DFT results

Crystal  System  Functional  Remark  Result
stepped Mo(321) with one Mo atom at a depth of 2.3 Å replaced by Ga  -  r²SCAN+rVV10 on rescaled rev-vdW-DF2 geometries  the same calculation in rev-vdW-DF2 missed its lab check on pure metals  energy change on replacing one molybdenum atom with gallium drawn from gaseous GaH3 less 3/2 H2, the removed atom going to solid molybdenum -1.55 eV; energy of the impurity at this site relative to the same kind of site 4.0 Å deep (negative means more stable here) 0.12 eV
Pt substituting for one Rh atom at a depth of 1.2 Å in Rh(110)  -  BEEF-vdW on rescaled rev-vdW-DF2 geometries  the same calculation in rev-vdW-DF2 missed its lab check on pure metals  substitution energy of Pt for Rh relative to bulk Pt and bulk Rh -0.14 eV; energy of the impurity at this site relative to the same kind of site 5.2 Å deep (negative means more stable here) -0.11 eV
Ge in place of one Si atom 0.3 Å below the Ni/Si-terminated NiSi(111) surface  axes b < a < c  RPBE on rescaled rev-vdW-DF2 geometries  the same calculation in rev-vdW-DF2 missed its lab check on pure metals  substitution energy of Ge for Si relative to bulk Ge and bulk Si -0.06 eV; energy of the impurity at this site relative to the same kind of site 4.9 Å deep (negative means more stable here) -0.55 eV
Mg replacing one Ni atom at a depth of 0.7 Å in Ni-terminated δ-Ni2Si(100)  axes b < a < c, Mg relaxes off the site  rev-vdW-DF2  this method missed its lab check on pure metals; the clean slab may be magnetic  E_sub (Mg from Mg(s), Ni to FM Ni(s)) 0.10 eV